Simulation summary

When NaCl-type AlN with 16.7% Be and 16.7% Si substitution on the cation sublattice (stress-free, one quasi-random Al32Be8Si8N48 cell) is calculated with r²SCAN+rVV10, the average effective coordination number of Al is 5.9, the mean Al bond length is 1.998 Å, the average effective coordination number of Si is 5.9, the mean Si bond length is 1.910 Å, the average effective coordination number of Be is 3.9 and the mean Be bond length is 1.847 Å. When NaCl-type AlN with 4.17% In and 4.17% Gd substitution on the cation sublattice (stress-free, one quasi-random Al44In2Gd2N48 cell) is calculated with r²SCAN+rVV10, the average effective coordination number of Al is 5.8, the mean Al bond length is 2.038 Å, the average effective coordination number of Gd is 6.0, the mean Gd bond length is 2.253 Å, the average effective coordination number of In is 6.0 and the mean In bond length is 2.189 Å. When Li/Ta co-doped zinc-blende AlN (8.33% Li and 8.33% Ta, as fractions of cation sites) (stress-free, one quasi-random Al40Li4Ta4N48 cell) is calculated with r²SCAN+rVV10, the average effective coordination number of Al is 3.9, the mean Al bond length is 1.890 Å, the average effective coordination number of Ta is 3.9, the mean Ta bond length is 1.936 Å, the average effective coordination number of Li is 3.8 and the mean Li bond length is 2.039 Å. We ran r²SCAN+rVV10 on zinc blende AlN with Mg on 25% of the cation sites and W on 8.33% of the cation sites (stress-free, one quasi-random Al32Mg12W4N48 cell) and found that its average effective coordination number of Al is 3.8, its mean Al bond length is 1.893 Å, its average effective coordination number of Mg is 3.8, its mean Mg bond length is 2.045 Å, its average effective coordination number of W is 4.0 and its mean W bond length is 1.869 Å. When anion-site P-doped (4.17%) layered hexagonal Al0.67Sc0.33N, constrained flat (stress-free, one quasi-random Al32Sc16P2N46 cell) is calculated with r²SCAN+rVV10, the average effective coordination number of Al is 4.4, the mean Al bond length is 1.976 Å, the average effective coordination number of Sc is 4.7, the mean Sc bond length is 2.133 Å, the average effective coordination number of N is 4.5 and the mean N bond length is 2.014 Å. We ran r²SCAN+rVV10 on polar orthorhombic (Pca21) Hf0.5Zr0.5O2 with Al on 6.25% of the cation sites and Ta on 6.25% of the cation sites (clamped to the polar phase's (001) plane at 0% biaxial strain, in its own lowest orientation, one quasi-random Hf14Zr14Al2Ta2O64 cell) and found that its average effective coordination number of Al is 5.7, its mean Al bond length is 1.960 Å, its average effective coordination number of Hf is 6.6, its mean Hf bond length is 2.122 Å, its average effective coordination number of Zr is 6.6 and its mean Zr bond length is 2.139 Å. We ran r²SCAN+rVV10 on layered hexagonal (held flat) AlN with As on 2.08% of the anion sites (stress-free, Al48N47As cell) and found that its average effective coordination number of Al is 4.6, its mean Al bond length is 1.949 Å, its average effective coordination number of N is 4.6, its mean N bond length is 1.947 Å, its average effective coordination number of As is 5.0 and its mean As bond length is 2.241 Å. When NaCl-type AlN with 8.33% Li and 8.33% P substitution on the cation sublattice (stress-free, one quasi-random Al40Li4P4N48 cell) is calculated with r²SCAN+rVV10, the average effective coordination number of Al is 5.8, the mean Al bond length is 2.008 Å, the average effective coordination number of P is 5.6, the mean P bond length is 1.847 Å, the average effective coordination number of Li is 5.9 and the mean Li bond length is 2.102 Å. We ran r²SCAN+rVV10 on tetragonal (P42/nmc) ZrO2 co-doped with 3.12 at.% Al and 3.12 at.% V (cation basis) (stress-free, one quasi-random Zr30AlVO64 cell) and found that its average effective coordination number of Al is 4.0, its mean Al bond length is 1.847 Å, its average effective coordination number of Zr is 6.5, its mean Zr bond length is 2.145 Å, its average effective coordination number of V is 4.0 and its mean V bond length is 1.745 Å.